Simulation summary

| Crystal | Symmetry | Method | Result |
|---|---|---|---|
| Sc$_{2}$Ag$_{3}$Ga$_{2}$ | #65 | r2SCAN | interband ε$_{2}$ at 3 eV 13; interband ε$_{2}$ at 5 eV 8.8 |
| Sc5Se8 | C2/m | r2SCAN+rVV10 | interband ε$_{2}$ at 3 eV 9.1; interband ε$_{2}$ at 5 eV 8.0 |
| AgCu$_4$Tm | F$\bar{4}$3m | r2SCAN | interband ε$_{2}$ at 0.5 eV 152; interband ε$_{2}$ at 0.75 eV 54; interband ε$_{2}$ at 1 eV 20; interband ε$_{2}$ at 1.25 eV 11; interband ε$_{2}$ at 1.5 eV 11; interband ε$_{2}$ at 2 eV 22 |
| Zr$_{5}$Mn$_{4}$Ir | #123 | r2SCAN | interband ε$_{2}$ at 3 eV 15; interband ε$_{2}$ at 5 eV 9.6 |
| Ti$_{3}$CoPd$_{2}$ | #123 | r2SCAN | interband ε$_{2}$ at 3 eV 17; interband ε$_{2}$ at 5 eV 11 |
| Cu$_{2}$Au$_{6}$Al | #69 | r2SCAN | interband ε$_{2}$ at 3 eV 8.4; interband ε$_{2}$ at 5 eV 5.6 |
| Zr$_{4}$IrPt | #124 | r2SCAN | interband ε$_{2}$ at 0.5 eV 108; interband ε$_{2}$ at 0.75 eV 74; interband ε$_{2}$ at 1 eV 42; interband ε$_{2}$ at 1.25 eV 39; interband ε$_{2}$ at 1.5 eV 29; interband ε$_{2}$ at 2 eV 21 |
| CoRhPt$_{2}$ | #99 | r2SCAN | interband ε$_{2}$ at 3 eV 13; interband ε$_{2}$ at 5 eV 5.2 |
| ScMg$_{2}$Pd$_{2}$Zn | #26 | r2SCAN | interband ε$_{2}$ at 3 eV 8.6; interband ε$_{2}$ at 5 eV 5.0 |
| La2Ni3PtAs4 | P-4m2 | r2SCAN | interband ε$_{2}$ at 0.5 eV 50; interband ε$_{2}$ at 0.75 eV 51; interband ε$_{2}$ at 1 eV 28; interband ε$_{2}$ at 1.25 eV 18; interband ε$_{2}$ at 1.5 eV 19; interband ε$_{2}$ at 2 eV 15 |
| Ti$_{4}$CuAlC$_{2}$ | #187 | r2SCAN | interband ε$_{2}$ at 3 eV 14; interband ε$_{2}$ at 5 eV 9.9 |
| ordered LaMg$_{0.5}$Zn$_{2.5}$ | #63 | r2SCAN | interband ε$_{2}$ at 3 eV 8.0; interband ε$_{2}$ at 5 eV 6.5 |
| W$_{2}$Cr | #139 | r2SCAN | interband ε$_{2}$ at 0.5 eV 43; interband ε$_{2}$ at 0.75 eV 31; interband ε$_{2}$ at 1 eV 23; interband ε$_{2}$ at 1.25 eV 25; interband ε$_{2}$ at 1.5 eV 32; interband ε$_{2}$ at 2 eV 28 |
| Mg$_{2}$CuIn | #38 | r2SCAN | interband ε$_{2}$ at 0.5 eV 74; interband ε$_{2}$ at 0.75 eV 25; interband ε$_{2}$ at 1 eV 19; interband ε$_{2}$ at 1.25 eV 28; interband ε$_{2}$ at 1.5 eV 38; interband ε$_{2}$ at 2 eV 23 |
| TiMoB$_{3}$ | #63 | r2SCAN | interband ε$_{2}$ at 3 eV 16; interband ε$_{2}$ at 5 eV 13 |
| Zr$_{3}$Cu | #63 | r2SCAN | interband ε$_{2}$ at 0.5 eV 71; interband ε$_{2}$ at 0.75 eV 61; interband ε$_{2}$ at 1 eV 46; interband ε$_{2}$ at 1.25 eV 42; interband ε$_{2}$ at 1.5 eV 35; interband ε$_{2}$ at 2 eV 24 |
| FeB-type NdPt | - | r2SCAN | interband ε$_{2}$ at 3 eV 14; interband ε$_{2}$ at 5 eV 7.4 |
| La$_{2}$NiSiN | #11 | r2SCAN | interband ε$_{2}$ at 0.5 eV 39; interband ε$_{2}$ at 0.75 eV 32; interband ε$_{2}$ at 1 eV 16; interband ε$_{2}$ at 1.25 eV 11; interband ε$_{2}$ at 1.5 eV 12; interband ε$_{2}$ at 2 eV 9.7 |
| Pd4Pt4Te | I4/mmm | r2SCAN | interband ε$_{2}$ at 0.5 eV 121; interband ε$_{2}$ at 0.75 eV 104; interband ε$_{2}$ at 1 eV 73; interband ε$_{2}$ at 1.25 eV 54; interband ε$_{2}$ at 1.5 eV 41; interband ε$_{2}$ at 2 eV 24 |
| Mg$_{3}$Ir$_{2}$In$_{2}$ | #166 | r2SCAN | interband ε$_{2}$ at 3 eV 11; interband ε$_{2}$ at 5 eV 4.7 |
| LuPt$_{2}$Si$_{2}$ | #129 | r2SCAN | interband ε$_{2}$ at 0.5 eV 43; interband ε$_{2}$ at 0.75 eV 20; interband ε$_{2}$ at 1 eV 14; interband ε$_{2}$ at 1.25 eV 16; interband ε$_{2}$ at 1.5 eV 18; interband ε$_{2}$ at 2 eV 11 |
| La4InGa2 | R-3m | r2SCAN | interband ε$_{2}$ at 3 eV 11; interband ε$_{2}$ at 5 eV 5.8 |
| Ba$_{3}$Cu$_{2}$Ag$_{4}$ | #12 | r2SCAN | interband ε$_{2}$ at 3 eV 5.5; interband ε$_{2}$ at 5 eV 3.2 |
| Hf$_{6}$RhZn$_{5}$ | #71 | r2SCAN | interband ε$_{2}$ at 0.5 eV 52; interband ε$_{2}$ at 0.75 eV 46; interband ε$_{2}$ at 1 eV 45; interband ε$_{2}$ at 1.25 eV 35; interband ε$_{2}$ at 1.5 eV 28; interband ε$_{2}$ at 2 eV 22 |